{"formula": "NiSn", "sg": "P6/mmm, #191", "xc": "HISS", "calculated VBM–CBM gap [eV]": 0.0}
{"formula": "HfMn2P2", "sg": "I4/mmm", "case": "(100) surface, 7.6 Å film", "xc": "PBEsol+DMFT", "calculated VBM–CBM gap [eV]": 0.0}
{"formula": "MgAgBi", "case": "(110) film, about 12 Å thick", "xc": "DFT-HSE06", "calculated VBM–CBM gap [eV]": 0.0}
{"formula": "Fe4Al3", "case": "(001) film, about 10 Å thick ({100} on the underlying cubic axes), with In for the outermost Al", "xc": "HISS", "calculated VBM–CBM gap [eV]": 0.0}
{"formula": "TaW2Mo", "sg": "Fm-3m, #225", "case": "(110) surface, 4.5 Å film", "xc": "DFT-r2SCAN", "calculated VBM–CBM gap [eV]": 0.0}
{"formula": "Co2Cu2Al", "sg": "R-3m, #166", "case": "(10-11) surface, 4.4 Å film", "xc": "DFT-HSE06", "calculated VBM–CBM gap [eV]": 0.0}
{"formula": "ZrPd2In", "sg": "P4/mmm", "case": "(110) surface, 9.6 Å film", "xc": "LDA (VWN)", "calculated VBM–CBM gap [eV]": 0.0, "measured": "bulk ZrPd2In (Heusler, Fm-3m): band gap = 0 eV (a metal, no gap)"}
{"formula": "Sr4CaO5", "sg": "I4/m, #87", "case": "(110) surface, 5.6 Å film", "xc": "HISS", "calculated VBM–CBM gap [eV]": 3.6}
{"formula": "BaLaO2I", "sg": "I4mm, #107", "xc": "DD-RSH-CAM", "calculated VBM–CBM gap [eV]": 5.6}
{"formula": "palladium", "sg": "R-3m, #166", "xc": "MS1", "calculated VBM–CBM gap [eV]": 0.0, "measured": "Pd (phase not stated): band gap = 0 eV (a metal, no gap)"}
{"formula": "Cd3S2Te", "sg": "Imm2, #44", "case": "(010) surface, 6.4 Å film", "xc": "DFT-r2SCAN", "calculated VBM–CBM gap [eV]": 1.5}
{"formula": "Cd2TaNbO7", "sg": "Cm, #8", "xc": "DFT-HSE06", "calculated VBM–CBM gap [eV]": 4.7}